Within DFT-PBEsol, NaLiCo2O4 (space group Pmm2) (-0.8% uniaxial strain along [001]) is found to have a lattice constant a of 2.846 Å, a lattice constant b of 3.888 Å, a lattice constant c of 6.786 Å, a density of 4.683 g/cm³, a mean distance to the nearest neighbour of 1.932 Å and a shortest distance from Na to its first shell of neighbours of 2.144 Å.